Calculated properties

1. bcc tungsten, La on a lattice site, dopant: La, 6.25%: HSE03 N(E) within ~0.4 eV of EF 0.435 states/eV per atom
2. Au9Mg2 (P-1, #2): r²SCAN+SOC N(E) within ~0.4 eV of EF 0.271 states/eV per atom
3. Cu2MgSTe3Ti (Cm, #8): B1WC calculated bandgap energy 1.30 eV
4. NWZr (P4/nmm, #129), P on the N site, substitution level 1/8: r²SCAN+SOC N(E) within ~0.4 eV of EF 0.776 states/eV per atom
5. Al7La4NiPd6Pt2 (P-42m, #111), long dopant–dopant distance: TM N(E) within ~0.4 eV of EF 0.721 states/eV per atom
6. IrPdSi2(001) surface (P21/m, #11), film 12.1 angstroms in thickness: r²SCAN+SOC (remark: doubtful: it includes the strain energy of another functional's geometry) γ_surf 2.02 J/m²
7. Ge2LaRhZn(100) surface (I-4m2, #119), film 4.2 angstroms in thickness: optB88-vdW (remark: doubtful) N(E) within ~0.2 eV of EF 0.641 states/eV per atom
8. CN2Nb2W(11-20) surface (P-6m2, #187), film 4.4 angstroms in thickness: GGA-PBEsol γ_surf 3.12 J/m²
9. BaSrTa2N2O4 (Cm): GGA-PBEsol average electron effective mass 0.50 m_0
10. Ni2PdSn (P4/mmm, #123), In on the Sn site, dopant: In, 12.5%: LDA (VWN) N(E) within ~0.4 eV of EF 0.881 states/eV per atom
11. CrNbPt6 (P4/mmm, #123), neutral Nb-site vacancy, 32-atom host supercell: r²SCAN (remark: doubtful) total magnetic moment per cell 13.28 μ_B
12. Pd7AuNi4Zn4 (Fd-3m), far pair: GGA-PBEsol (remark: doubtful: the cells may differ in a second way, such as a distortion that only some of them made, so their differences needn't come from the stated change) energy of the pair relative to the two isolated defects 0.025 eV